NbFeSn2 in I4mm | r2SCAN | absolute local spin moment on Fe including SOC: 2.27 μB